DFT results

[GGA-PBEsol] CsRbLi4I6 (space group C2/m): hole effective mass (harmonic mean over directions) = 0.700 mₑ
[GGA-PBEsol] orthorhombic ScAlPAs (space group Pmn2_1) (remark: without LO-TO splitting): highest phonon wavenumber at q = 0 (without LO–TO splitting) = 407 cm-1
[PET-OMat-S (machine-learned potential)] MgCuSe2 (space group Pmn21): lowest zone-centre optic mode frequency (negative when imaginary) = 43.47 cm-1
[GW (G0W0 from PBE)] trigonal ScInN2 (space group P3m1), -1% biaxial strain parallel to (0001): calculated band gap = 2.14 eV
[PET-OMAD-S (machine-learned potential)] rock-salt ScN (space group Fm-3m), +1.5% shear strain between [001] and [110]: lowest zone-centre optic mode frequency (negative when imaginary) = 338.5 cm-1
[LDA] tetragonal CdHgTe2 (space group P4/mmm), uniaxial strain ε = +0.75% along [001]: electronic DOS in a window of about ±0.2 eV centered on the Fermi energy = 0.475 states/eV per atom, strain-induced change in total energy = 0.491 meV/atom, uniaxial stress (+ tensile, − compressive) = 0.762 GPa
[GGA-PBE] cubic Fe3Ge (space group Pm-3m) (remark: doubtful): net spin moment = 1.70 μ_B/atom; vs experiment: saturation moment per atom 1.65 μB (cubic)
[r²SCAN] orthorhombic LiAlNb2O6 (space group Pmm2), 2 GPa: atomic volume = 11.3 Å³ per atom
[r²SCAN] rhombohedral Pb2Si3C2Ge3 (space group R3m): theoretical density = 6.138 g cm⁻³, ⟨dNN⟩ = 2.189 angstrom, cell length a = 3.522 angstrom, unit-cell parameter c = 55.93 angstrom, mean first-shell distance at the Pb site = 2.871 angstrom
[GGA-PBEsol] rhombohedral Ga2NP (space group R3m): heat of formation = -0.24 eV per atom
[PET-MAD-S 1.6 (machine-learned potential)] Ti5Al2C3 (space group R-3m), -1.5% biaxial strain in the (0001) plane: strain-induced change in total energy = 6.240 meV/atom, direction-averaged in-plane stress σip (positive for tension) = -5.067 GPa
[GGA-PBEsol] HgCd2S2Se (space group P3m1), -0.8% biaxial strain in the (0001) plane: perpendicular strain ε⊥ along the (0001) normal = 0.737 %
[GGA-PBE] MgPtO2 (space group R-3m): theoretical density = 9.418 g cm⁻³, ⟨dNN⟩ = 2.174 angstrom, cell length a = 3.124 angstrom, unit-cell parameter c = 15.73 angstrom, mean distance between the platinum site and the 6 closest atoms = 2.361 angstrom
[GGA-PBEsol] α-cristobalite GeO2: calculated band gap = 3.38 eV; vs experiment: GeO2 (amorphous): optical gap 5.63 eV
[r²SCAN] monoclinic AlGa5P6 (space group Cm): hole effective mass (harmonic mean over directions) = 0.248 mₑ
[r²SCAN] tetragonal LaRhGe3 (space group I4mm): atomic volume = 19.8 Å³ per atom